Sb_Si at the (4,1) SF on (0001) in SiC (P6<sub>3</sub>mc) (4H polytype, Zhdanov numbers counted towards the Si face, charge +1, relative to its hexagonal site in the bulk on the polar fault's lower-energy side) was studied in PBEsol on rescaled r2SCAN geometries (VASP) (remark: not checked against measurements; uncertain by about 0.005 eV from the potential step across the fault), where its segregation energy in a cubic-stacked layer 0.3 Å from the fault centre towards the cation face equals 0.116 eV, its relative energy of the site in a cubic-stacked layer 2.2 Å from the fault centre towards the anion-terminated face equals 0.047 eV and its relative energy of the site in a cubic-stacked layer 4.7 Å from the fault centre towards the anion-terminated face equals 0.021 eV.
Within GGA-PBEsol, the Cu impurity on the (0001) surface of Ru (P6<sub>3</sub>/mmc) (unreconstructed, with the A step (close-packed, with a square microfacet), on the vicinal (01-19) surface with terraces 10.5 Å wide on average, between A and B steps in turn, one Cu per 8.1 Å of step, relative to Cu in place of a top-layer Ru atom in the terrace's middle) (remark: not checked against measurements) is found to have a substitutional site energy at a step-edge Ru position of -0.41 eV, a site energy for substitution of a top-layer Ru atom at the foot of the step of 0.34 eV, an E<sub>site</sub> (solute adatom attached to the step, μ_Ru = E<sub>bulk</sub> per atom) of -0.28 eV and a site energy of the solute adsorbed on the terrace, with a bulk reservoir for the extra ruthenium atom of 0.60 eV.